First-principles data

α-quartz SiO2(0001) with a geminal silanol density of 9.7 nm⁻², C atom (bonded to 3 H and Al; one of 2 alike) of intact adsorbed AlMe2Cl, surface coverage 0.70 nm⁻² | HSE06 ΔSCF on r²SCAN+rVV10 geometries (remark: its lab check passed, but had no case like this) | core-level C 1s binding energy (from the vacuum level of the adsorbate-free surface, calibrated to one measured line): 288.56 eV